compound	space group	system	theory	remark	result
rhombohedral Zr₂CO	R-3m, #166	-	SevenNet-0 (machine-learned potential)	-	formation enthalpy -1.77 eV atom⁻¹
Sn3Si2GeC6	Cm	-	PW91	doubtful: it includes the strain energy of another functional's geometry	excess enthalpy over a mechanical mixture of R3m SnSiC₂ and R3m SnGeC₂ -2.257 meV atom⁻¹
rhombohedral ordered In₀.₅Ga₀.₅S₀.₅Se₀.₅	R3m, #160	isolated sheet, 1-layer-thick film	PBE+D3(BJ)	-	cleaving energy 0.31 J/m²
monoclinic GaAlNP	Pm, #6	oxygen substituting for nitrogen (O_N) (next to 3 Al and 1 Ga), 1 out of 8	DFT-PBEsol	-	mean density of states in a window of roughly ±0.4 eV centred on EF 0.089 states/eV per atom
FeB-type TiSi	Pnma, #62	neutral interstitial boron (Bᵢ), 32-atom supercell	DFT-PBE	-	mean density of states in a window of roughly ±0.4 eV centred on EF 0.441 states/eV per atom
cubic ordered Al₀.₇₅Ga₀.₂₅As	Pm-3m, #221	-	DFT-PBE	-	bulk modulus 80 GPa
hexagonal-diamond Ge (11-20) surface	P6₃/mmc, #194	d_slab = 12.0 Å, hydrogen termination	DFT-PBEsol	-	electron affinity 3.52 eV
TaNbN2	P-6m2	(11-20) surface, 8.9 Å film	PET-OMAD-S (machine-learned potential)	-	surface formation energy 2.92 J/m²